DFT results

At the scalar-relativistic PBE0 level, a pair of neutral Os and Ir atoms in vacuum (lowest-lying state found, unrestricted orbitals) (remark: unlike r2SCAN's) shows a net number of unpaired spins (1.2 Å apart) of 1 and a net number of unpaired spins (1.8 Å apart) of 1.
According to scalar-relativistic r2SCAN, a single gas-phase pair of neutral Lu atoms (lowest-lying state found, unrestricted orbitals) has a net number of unpaired spins (1.5 Å apart) of 4, a net number of unpaired spins (1.6 Å apart) of 4, a net number of unpaired spins (1.8 Å apart) of 4, a net number of unpaired spins (2 Å apart) of 0.00 and a net number of unpaired spins (2.4 Å apart) of 4.